Simulation summary

At the GGA-PBEsol level, SrCa2Ir (001) (Cmcm) (13.8-Å-thick slab) shows an electronic density of states near the Fermi level (within about 0.2 eV) of 0.472 states/eV per atom.

At the r²SCAN+rVV10 level, ZrSnO4 (001) (C2/c) (5.7-Å-thick slab) shows an electron affinity of 3.5 eV.

At the HSE level, Hf4CoZn (P4/mmm) shows a magnetization M of 0.2 μB per atom.

According to r²SCAN, Cd3SSe2 (10-10) (P63mc) (11.0-Å-thick slab) has a specific surface energy of 0.3 J/m^2.

At the HISS+SOC level, K2HOBr (100) (P21/m) (6.3-Å-thick slab) shows an electron affinity of 0.8 eV.

At the r²SCAN level, Ba4IrCuZn2 (11-20) (P-6m2) (4.4-Å-thick slab) shows a vacuum work function of 2.4 eV.

At the HSE level, a neutral Hf interstitial in HfNb5C4 (P-1) (30-atom cell) shows an electronic density of states near the Fermi level (within about 0.4 eV) of 0.305 states/eV per atom.

According to GGA-PBEsol, Ir substituting for Sn in rutile SnO2 (P42/mnm) (1 in 8) has a total spin moment per cell of 1.031 μB and a maximum spin magnetic moment on a single atom of 0.523 μB.

According to MACE-MPA-0+D3(BJ) (machine-learned potential), Hg2SnGeAs3P (P1) has a Hill-averaged shear modulus GH of 13.59 GPa, a Young's modulus E in the Hill approximation of 37.41 GPa, a maximum zone-centre vibrational frequency of the computational cell of 324.0 cm-1, a mixing enthalpy with respect to I-4 Hg2SnGeAs4 and I-4 Hg2SnGeP4 of -2.512 meV per atom, a Poisson's ratio (Hill) of 0.376 and a longitudinal sound speed in the polycrystalline material of 3.161 km/s.

At the HISS level, MoCuAl4 (101) (P4/mmm) (16.9-Å-thick slab) shows a vacuum work function of 4.3 eV.

At the SCAN+rVV10 level, Cd substituting for Au (site 1 of 2) in Au4InSb (P2/c) (1 in 16) shows an electronic density of states near the Fermi level (within about 0.4 eV) of 0.339 states/eV per atom.

According to GGA-PBEsol, a neutral H(i) center in BaMnAs2O8 (C2/m) (simulation box of 36 atoms) (remark: not the ground state) has a calculated highest occupied to lowest unoccupied eigenvalue gap of 0.000 eV.

According to SevenNet-l3i5+D3(BJ) (machine-learned potential), gallium phosphide (GaP) (P42/mnm) has an E_form of -0.3 eV per atom. As measured, GaP (sphalerite, F-43m) has a formation enthalpy of -24.8 kcal/mol (298 K, from cell with red phosphorus, emf).

According to HSEsol, a Ga(Al) center (site 1 of 2) in Ni4ZnAl3 (P4/mmm) (1 of 12 replaced) has an electronic density of states near the Fermi level (within about 0.4 eV) of 0.317 states/eV per atom.

According to r²SCAN, Ag substituting for Au in L10 AuCu (P4/mmm) (1 in 16) has a substitution energy E_sub of 0.3 eV.

According to HSE, Pt substituting for Pd (site 1 of 3) in Mg2Pd8Zn (P4/mmm) (1 in 32) has a substitution energy E_sub of -0.1 eV.

At the HSE level, a neutral V(P) center in BaCo2P2O8 (P-3) (simulation box of 39 atoms) shows a calculated largest energy gap near the Fermi level of 2.251 eV, a calculated highest occupied to lowest unoccupied eigenvalue gap of 2.251 eV, a total spin moment per cell of 23 μB and a maximum spin magnetic moment on a single atom of 2.975 μB.

At the GW (G0W0 from PBEsol) level, KNa2VO4 (100) (I-42m) (8.6-Å-thick slab) shows a calculated band gap of 6.3 eV.

According to r²SCAN+D3(BJ), a two-dimensional (2D) nanosheet of As4S3Te3 (Cm) (2 monolayers) (remark: doubtful: the gap is so narrow that the bands may be inverted) has an electron band mass of 0.18 m0.

At the r²SCAN+D3(BJ) level, Ti2SnS6 (P-31m) shows a maximum zone-centre vibrational frequency of the computational cell of 371.7 cm-1 and a mixing enthalpy with respect to P-3m1 SnS2 and P-3m1 TiS2 of 70.52 meV per atom.

At the r²SCAN level, a Zn(Hg) center in Pd5HgP (P4/mmm) (1 of 4 replaced) shows an electronic density of states near the Fermi level (within about 0.4 eV) of 0.386 states/eV per atom.

At the evGW0@r²SCAN level, NaAlSe2 (110) (I-42d) (7.0-Å-thick slab) shows a calculated band gap of 5.3 eV.

According to DFT-LDA, Cu2SiSe3 (100) (Imm2) (11.7-Å-thick slab) has an ionization energy of 5.1 eV.

At the DD-PBE0 level, a neutral V(O) center (next to 3 Mg and 1 Zn) in MgZnO2 (P63mc) (simulation box of 32 atoms) shows a calculated largest energy gap near the Fermi level of 3.313 eV and a calculated highest occupied to lowest unoccupied eigenvalue gap of 3.313 eV. Experiment gives Mg0.5Zn0.5O (alloy) a band gap of 4.5 eV (film).

At the DFT-LDA level, Y2HfRh2 (100) (P4/mbm) (13.9-Å-thick slab) shows a vacuum work function of 3.5 eV.

At the GGA-PBEsol level, MnFe2Ge (F-43m) shows a c12 of 193.3 GPa, a c44 of 153.0 GPa, a maximum spin magnetic moment on a single atom of 2.345 μB, a Poisson's ratio (Hill) of 0.307, a longitudinal sound speed in the polycrystalline material of 6.408 km/s and an aggregate shear-wave velocity VS of 3.384 km/s.

According to r²SCAN, a (110)-oriented film of MgZrZn2 (thickness ~9 Å, Ag replacing the outermost Mg atoms) has a vacuum work function of 4.1 eV.

At the r²SCAN level, the (11-20) surface of Cd2ZnSSe2 (P3m1) (6.2 Å film) shows a specific surface energy of 0.4 J/m^2.

According to vdW-DF3-opt1, HfPd6Zn5 (010) (Cmmm) (18.1-Å-thick slab) (remark: doubtful: it includes the strain energy of another functional's geometry) has a specific surface energy of 1.7 J/m^2.

According to HSE12s+SOC, Ba6PtS5 (010) (C2/m) (13.4-Å-thick slab) has a calculated minimum direct band gap of 2.628 eV.

At the DFT-LDA level, Ir6Rh6TiAl3 (Fmm2) (remark: doubtful: it includes the strain energy of another functional's geometry) shows a mixing enthalpy with respect to Pmmm Ir3Rh3Al2 and Pmmm Ir3Rh3Ti2 of -11.23 meV per atom.

At the HSE level, a neutral V(Sb) center (site 1 of 3) in Sr2CaPd3Sb4 (P-4m2) (supercell size: 30 atoms, reference: pure elements) (remark: doubtful: it includes the strain energy of another functional's geometry) shows a defect formation energy of 1.1 eV.